Q: What does rev-vdW-DF2//r2SCAN+rVV10 give for the reaction PH2* → PH* + H* (decomposition of an adsorbed fragment; the group's H moves to a surface Si atom that is two bonds from its site, and its P atom bonds to a surface Si atom that is two bonds from its site) at the two atoms of one dimer (Si-PH2 and Si-H) on otherwise clean Si(001)-2×1, strained by −3.0% in its plane (2.22 nm² cell) (remark: r2SCAN+rVV10 missed its lab check on barriers; a bare dimer is flat rather than buckled in some state)?
A: The activation barrier is 0.98 eV and the reverse barrier is 1.10 eV.